Computed values

DFT-r2SCAN run on beta-VO(PO4) (space group Pnma), (001) surface finished: ionization potential = 7.85 eV
DFT-r2SCAN run on LiZnGeO2(BO3) (space group Pbam), (201) surface finished: ionization potential = 6.56 eV
r2SCAN+U run on Ca₃V₂O₈ (calcium orthovanadate) (space group #12), (201̄)-oriented surface finished: ionization potential = 5.50 eV
r2SCAN+rVV10 run on Ba₅Ge₂N₆(111̄) surface (space group #12) finished: ionization potential = 1.74 eV
DFT-r2SCAN run on wurtzite-stannite Cu₂CdSiSe₄(010) surface finished: ionization potential = 5.08 eV
DFT-r2SCAN run on Mg₄Cd₃Se₂S₅(001) surface (space group #119) finished: ionization potential = 5.67 eV
r2SCAN+rVV10 run on Ba₄TiBi₄ intermetallic (space group #137), (110)-oriented surface finished: ionization potential = 3.29 eV
r2SCAN+U run on cubic cobalt(II,III) oxide(311) surface finished: ionization potential = 5.84 eV
DFT-r2SCAN run on Gd₈Si₄O₁₉(100) surface (space group #4) finished: ionization potential = 3.46 eV
DFT-r2SCAN run on inverse perovskite Sr₃GeO(100) surface (space group #62) finished: ionization potential = 1.88 eV
DFT-r2SCAN run on holmium tungsten oxide (Ho₂W₃O₁₂) (space group #167), (011̄2)-oriented surface (remark: 4f levels left out) finished: ionization potential = 8.32 eV
r2SCAN+rVV10 run on Hg₄SeS₃(110) surface (space group #31) finished: ionization potential = 5.66 eV